Calculated properties

Crystal  Space group  System  Theory  Remark  Result
the gas-phase dissociative ionization e⁻ + CoCp(CO)(N2) → Co(CO)(N2)⁺ + Cp + 2 e⁻  -  -  B2GP-PLYP-D3(BJ)//ωB97X-D3(BJ)  not checked against measurements; a ground state's spin is unsure  thermochemical threshold E_th(0 K) 10.63 eV
Cu (copper)  Fm3̄m, No. 225  hydrogen interstitial at an intrinsic-type stacking fault with (111) fault plane  RPBE on r2SCAN geometries  not checked against measurements  defect–fault interaction energy at the energetically preferred fault site, negative if attractive -0.038 eV
zinc-blende AlAs  F-43m  Ag on Al's site  hybrid DFT (HSE06)  a further charge may be stable  highest stable charge state 0.00 e; minimum stable charge q_min -2 e
amorphous Si3N4 with 4.3 NH2 and 4.3 NH per nm²  -  etch step (*N)3SiF + HF(g) + NH3(g) → (*N)2SiF2 + *NH + NH3(g) (HF breaking the Si-N back bond, with NH3 as the proton's relay), at the Si that starts bonded to F at 1.60, N at 1.73, N at 1.76 and N at 1.78 Å, whose 1.73 Å bond breaks, 1.16 nm² cell  RPBE//r2SCAN+rVV10  not checked against measurements; one patch of a glass that a learned potential made; one site of one small amorphous model; the surface is metastable, as it has a lower form  pre-reaction coadsorption energy of the two molecules (negative values indicate binding) -0.70 eV; E(separated products) − E(separated reactants) at the best site found -1.58 eV
ZnSe  F-43m  Fe on Zn's site at the intrinsic stacking fault on (111), charge +1  HSE06 on r2SCAN geometries  not checked against measurements  dopant segregation energy at the site closest to the fault plane, taken from the side of the polar fault with the lower dopant energy, negative values meaning segregation is favored -0.003 eV
hydroxylated m-ZrO₂(1̄11) slab with 4.5 bridge-bonded OH per nm² of surface  -  surface O atom (bonded to H and Zr, and to Hf of the adsorbate; 0.9 Å above the adsorbate-free surface's top heavy atom) beside intact adsorbed HfCl4, adsorbed at an areal density of 0.75/nm²  r2SCAN ΔSCF on r2SCAN+rVV10 geometries  its lab check passed, but had no case like this; a bond of the surface opens  O 1s binding energy (referenced to the vacuum level of the adsorbate-free surface, calibrated to one measured line) 536.56 eV; ΔBE(O 1s) vs. the substrate peak 1.90 eV; initial-state contribution to the O 1s core-level shift relative to the substrate peak 0.76 eV; relaxation contribution to the O 1s chemical shift with respect to the substrate peak 1.14 eV
anatase titanium(IV) oxide  -  point defect Cu_Ti, +2 charge state, S = 5/2, symmetry close to Cs  r2SCAN on HSE06 geometries  a lower, rearranged state exists  net unpaired spin on all copper atoms combined 1.02 electrons; net unpaired spin on all oxygen atoms combined 4.10 electrons; net unpaired spin on all titanium atoms combined -0.12 electrons
wurtzite AlN  P63mc  P on Al's site, charge -2, P relaxed off the site, no free-carrier scattering, 1e20 defects/cm³, averaged over directions  PBEsol (partly with r2SCAN force constants) + T-matrix and Boltzmann transport  the same calculation in r2SCAN missed its lab check on dopants that give free carriers; the defect's scattering is probably a little low  k_L (T = 200 K) 106 W/(m·K); k_L (T = 400 K) 71.3 W/(m·K); k_L (T = 600 K) 55.5 W/(m·K)
breakdown of CCHCHCHCCHC already adsorbed on iridium (111) into CCHCHCHC* and CHC*  -  -  harmonic transition-state theory on r2SCAN+rVV10//rev-vdW-DF2  the same calculation in rev-vdW-DF2 missed its lab check on barriers  lg(k_fwd/s⁻¹) at 200 °C -3.3; lg(k_fwd/s⁻¹) at 300 °C -0.1; lg(k_fwd/s⁻¹) at 400 °C 2.1; log10 of the backward rate constant in site⁻¹ s⁻¹ at 300 °C and unit coverages 0.3
Au_Se defect in a free-standing 1T-PtSe₂ monolayer  -  -  r2SCAN+rVV10 + SOC  such values missed their lab check  ε(+/0) − E_v 0.59 eV; donor ionization energy (+/0) 0.81 eV; (+1/0) charge transition level relative to the vacuum level -5.16 eV; acceptor ionization energy (0/-) 1.43 eV; E_c − ε(0/-) -0.03 eV; (0/-1) charge transition level relative to the vacuum level -4.32 eV
gaseous Ni(acac)2  -  name: bis(acetylacetonato)nickel  B2GP-PLYP-D3(BJ)//ωB97X-D3(BJ)  not checked against measurements; a ground state's spin is unsure; spin-contaminated; an electronic state is unsure  first vertical ionization energy 7.72 eV
bulk YF3  Pnma  etch reaction YF3(s) + Hacac(g) → YF2(acac)(g) + HF(g)  RPBE//r2SCAN+rVV10  only r2SCAN+rVV10 has a lab check's verdict  overall reaction energy per atom removed 2.01 eV
Ti₃SiC₂ (titanium carbosilicide)  P6₃/mmc, No. 194  vacancy-mediated Ru diffusion, on the Si sublattice, in a pair with one Si vacancy  HSE06 on r2SCAN geometries  not checked against measurements; a lower path may be missing; a hybrid on so coarse a k-mesh is unreliable in a metal; activation energies built on it missed their lab check  migration energy in the (001) plane 0.92 eV
pristine platinum (111) surface  -  one impact of a neutral 14.3 eV Xe atom, projectile launched 45° from the normal, aimed to miss one top-layer platinum atom by 1.71 Å and another by 0.47 Å, 0 K substrate, taken when the projectile feels the strongest force  DFT (r2SCAN)  not checked against measurements; one trajectory, not a mean  potential energy referenced to the undisturbed surface and a distant projectile 4.88 eV
gas-phase reaction CH3C(O)OH + SiF(OSiH3)3 → HF + Si(OSiH3)3(OC(O)(CH3))  -  second reactant: a molecular model of a fluoride; surface modeled: silica  transition-state theory with Eckart tunneling on ωB97M-V//ωB97X-D3(BJ)  not checked against measurements  log10(k_∞/k_coll) at 100 °C -13.6; log10(k_∞/k_coll) at 200 °C -12.2; log10(k_∞/k_coll) at 300 °C -11.2; log10(k_∞/k_coll) at 400 °C -10.5
HI* on Co(0001)  -  -  rev-vdW-DF2  -  shortest I–Co bond length between adsorbate and surface 2.65 Å; length of the I–H bond in the adsorbed state 1.69 Å